Computed values

compound & case & theory & remark & result \\
\hline
amorphous Si3N4 with 4.3×10¹⁴ cm⁻² NH2 and 4.3×10¹⁴ cm⁻² NH & reaction [C6H4N3]* + HfCp(NMe2)3 → NMe2* + [C6H4N3]Hf(C5H5)(NMe2)2 (HfCp(NMe2)3 = (cyclopentadienyl)tris(dimethylamido)hafnium) at a full inhibitor layer of benzotriazole (bound by benzotriazole + NH2* → C6H4N3* + NH3; 3.4 per nm²), 1.16 nm² supercell, gas pressure 10 Pa & transition-state theory on rev-vdW-DF2//r2SCAN+rVV10 & not checked against measurements; from a constrained structure, not a true saddle; its edge-sharing tetrahedra may be unusually reactive; one patch of a glass that a learned potential made; the slab has a lower form; with estimated vibrations & Arrhenius activation energy of the surface reaction starting from the adsorbed state at 250 °C 5.10 eV; base-10 logarithm of the unimolecular rate constant from the adsorbed state in s⁻¹ at 250 °C -38.1; log10 of the reactive sticking probability at 250 °C -51.8 \\
OH-terminated amorphous SiO2 (4.1 OH nm⁻²) & reaction O-H* + Ru(EtCp)2 → O-Ru(EtCp)* + EtCpH (Ru(EtCp)2 = bis(ethylcyclopentadienyl)ruthenium) at a full inhibitor layer of dichlorodimethylsilane (bound by SiMe2Cl2 + H* → SiC2H6Cl* + HCl; 2.8 per nm²), less one molecule per cell,, 1.45 nm² supercell, gas pressure 10 Pa & transition-state theory on optB88-vdW//r2SCAN+rVV10 & not checked against measurements; one patch of a glass that a learned potential made; the slab has a lower form; with estimated vibrations & Arrhenius activation energy of the surface reaction starting from the adsorbed state at 250 °C 2.42 eV; base-10 logarithm of the unimolecular rate constant from the adsorbed state in s⁻¹ at 250 °C -12.3; log10 of the reverse rate constant in s⁻¹ at 250 °C 7.0; activation energy from the local Arrhenius slope for gaseous product desorption at 250 °C 0.79 eV; log10 of the rate coefficient for desorption of the gaseous product in s⁻¹ at 250 °C 10.1; log10 of the reactive sticking probability at 250 °C -20.5 \\
clean ruthenium (0001) surface & reaction HfCp(OMe)3 → C8H13HfO3* + H* (by C-H scission; HfCp(OMe)3 = (cyclopentadienyl)trimethoxohafnium) at a full inhibitor layer of acetylacetone (enol) (bound by Hacac → C5H7O2* + ½ H2; 2.5 per nm²), less one molecule per cell,, 1.57 nm² supercell, gas pressure 10 Pa & transition-state theory on rev-vdW-DF2//r2SCAN+rVV10 & not checked against measurements; an unconfirmed saddle; other bonds change too; with estimated vibrations & Arrhenius activation energy of the surface reaction starting from the adsorbed state at 250 °C 0.58 eV; base-10 logarithm of the unimolecular rate constant from the adsorbed state in s⁻¹ at 250 °C 7.5; log10 of the reverse rate constant in s⁻¹ at 250 °C 10.1; log10 of the reactive sticking probability at 250 °C -7.2 \\